First-principles data

| compound | space group | system | functional | volume [Å³ per atom] |
|---|---|---|---|---|
| RbGdSeS | P2/m | - | r2SCAN | 29.8 |
| TiOsFeAl | #216 | - | SCAN+rVV10 | 13.1 |
| InGaAlSb3 | #8 | -1.5% uniaxial strain along [001] | HSE06 | 30.8 |
| In3PAs2 | Imm2 | - | PET-OMAD-S+D3(BJ) (machine-learned potential) | 26.4 |